* In3AlN2As2 (space group Pm, No. 6), neutral As_In center (site 2 of 6), 32-atom simulation cell: r2SCAN density of electronic states g(E) within roughly 0.4 eV on either side of the Fermi level 0.069 states/eV per atom
* A15 Mo3Ir, Re_Ir center, site fraction 1/8: GAM density of electronic states g(E) within roughly 0.4 eV on either side of the Fermi level 1.069 states/eV per atom
* Mn3Fe3Co (space group R3m): MEAM (force field) (remark: not the ground state) arithmetic mean of the Voigt and Reuss shear moduli 45.81 GPa, isotropic Young's modulus in the Voigt–Reuss–Hill (VRH) scheme 125.6 GPa, elastic modulus C11 244.0 GPa, elastic modulus C12 127.3 GPa, elastic modulus C13 112.1 GPa, elastic modulus C33 263.5 GPa
* Rb2LiCdF6 (space group Fm-3m): PBEsol a 8.399 Å, mass per unit volume 4.532 g/cm^3, average nearest-neighbor distance 2.249 Å, average distance from Rb to its 12 nearest neighbors 2.970 Å